Simulation summary

At the DFT (PBEsol) level, the band of the C-C stretch of CH bonded to two C and Ru (mixed with the bend of CH bonded to two C and Ru; 3 modes per cell) at the reacting site before the step O-H* + O-Ru(EtCp)* → (O)2Ru* + EtCpH (earlier: Ru(EtCp)(dmpd) binds at O-H and loses dmpd as Hdmpd; dmpd = 2,4-dimethylpentadienyl) on amorphous SiO2 with 4.1 OH/nm² (1.5 nm² cell) (remark: not checked against measurements; one small patch, and a learned potential made the glass; rough, from few k-points) shows a per-cell infrared absorption intensity summed over x and y in the surface plane of 7.7 km/mol.